Calculations on a single Co adatom on Mo(110) under 3% of biaxial tension with r²SCAN+rVV10 (remark: functionals disagree on its spin) yield an adatom–Mo bond length (shortest) at the most stable site of 2.38 angstrom, a height h at the preferred adsorption site, above the top atom of the clean surface of 1.70 angstrom, a Bader charge at the preferred adsorption site of -0.30 e and an abs(μ_spin) on the adatom (Hirshfeld, lowest site) of 1.99 Bohr magnetons.